Calculated properties

We ran HSE06 ΔSCF on r²SCAN geometries on an In atom (with a share of the trapped electrons; neighbours O at 2.17, 2.19, 2.26, 2.30 and 2.31 Å; nearest metal In at 2.97 Å; 3.21 Å from the defect) at interstitial H (charge -1; as a hydroxyl; nearest metals Ga at 2.5 Å, Ga at 2.5 Å, Ga at 2.8 Å, Ga at 2.9 Å and In at 3.0 Å) in InGaZnO4 (amorphous) (remark: not checked against measurements; a learned potential made the glass; metals trap two of the electrons, and in HSE06 such forms are almost never as stable as charge +1; includes a lasting rearrangement of the glass; without the cell's charged background, about 0.2 eV higher per unit of positive charge) and found that its In 3d chemical shift in binding energy, referenced to the average of all In sites in the defect-free film is -0.18 eV.